Computed values

Compound  Space group  Theory  La-5d N(EF) per eV per La atom  La-4f N(EF) per eV per La atom  Rh-4d N(EF) per eV per Rh atom  Ir-5d N(EF) per eV per Ir atom
Ir5Rh2La2  R-3m, rhombohedral  r2SCAN meta-GGA  0.26  0.055  1.00  0.84